Computed values

Within r2SCAN+rVV10, the reaction P-O + NH3 → P-NH2 + H-O of one molecule with one P-O bond in glassy phosphosilicate network of composition Si32P4O74 with 0.125 P atoms per Si (before the molecule arrives, at one 1.59 Å bond selected for its low-energy transition state, attacked P coordinated to 4 O, leaving O to 2 P at 132° to that bond) (remark: the glass is a bond-switching model) is found to have a q_Bader(attacked P) of 3.75 e and a q_Bader(leaving O) of -1.55 e.